First-principles data

PBEsol gives monoclinic ordered CuFeTe1.5S0.5 [C2, no. 5] (remark: not the ground state) a heat of formation of 0.0 eV per atom.
LDA gives tetragonal ScPt2Ni [P4/mmm, no. 123] a heat of formation of -0.9 eV per atom.
BEEF-vdW predicts that tetragonal TaNbCrRu [P4mm, no. 99] has a heat of formation of -0.2 eV per atom.
PET-OMat-S (machine-learned potential) gives PdPtSe2 [Pmmm] a heat of formation of -0.3 eV per atom.